Formula  System  Functional  Remark  Result
the reaction OC(O)CC(O)O* → CC(O)O* + CO2* on Ir(100)  -  harmonic transition-state theory on r2SCAN+rVV10//rev-vdW-DF2  the same calculation in rev-vdW-DF2 missed its lab check on barriers  log10 of the forward rate constant in s⁻¹ (200 °C) 0.4; log10 of the forward rate constant in s⁻¹ (300 °C) 2.7; log10 of the forward rate constant in s⁻¹ (400 °C) 4.4; log10 of the backward rate constant in s⁻¹ (300 °C, per site at unit coverages) 4.5
reaction Rh(cyclo[CH2CHCHCHCHCH])(EtCp)* → Rh(EtCp)* + cyclo[CH2CHCHCHCHCH]* on Rh(111)  -  harmonic transition-state theory on optB88-vdW//rev-vdW-DF2  the same calculation in rev-vdW-DF2 missed its lab check on barriers; an adsorbate's ring lies on the surface, and has nearly left its metal; an earlier saddle may be higher  log10 of the forward rate constant in s⁻¹ (200 °C) 6.5; log10 of the forward rate constant in s⁻¹ (300 °C) 7.6; log10 of the forward rate constant in s⁻¹ (400 °C) 8.4
the reaction Al(CH3)3I* → Al(CH3)2I* + CH3* on Mo(111)  -  harmonic transition-state theory on rev-vdW-DF2  this method missed its lab check on barriers; only an estimate, as no saddle converged; further bonds break past the saddle  log10 of the forward rate constant in s⁻¹ (200 °C) 12.8; log10 of the forward rate constant in s⁻¹ (300 °C) 12.7; log10 of the forward rate constant in s⁻¹ (400 °C) 12.6; log10 of the backward rate constant in s⁻¹ (300 °C, per site at unit coverages) -1.1
bond cleavage in CH3CH2OH* to yield CH3CH2O* and H* on Ru(0001) with an acetylacetonate adlayer of 2.5 ligands nm⁻²  1.59 nm² cell, acac: acetylacetonate  harmonic transition-state theory on r2SCAN+rVV10//rev-vdW-DF2  the same calculation in rev-vdW-DF2 missed its lab check on clean surfaces' barriers; the barrier may be too high, as the path starts above the reactants' lowest state  log10 of the forward rate constant in s⁻¹ (200 °C) 4.9; log10 of the forward rate constant in s⁻¹ (300 °C) 6.4; log10 of the forward rate constant in s⁻¹ (400 °C) 7.5